First-principles data

Q: What does MS0 give for the (100) surface of Ca3Pd2Au7 in C2/m (4.5 Å film) (remark: doubtful: it includes the strain energy of another functional's geometry)?
A: The surface energy is 0.97 J/m^2.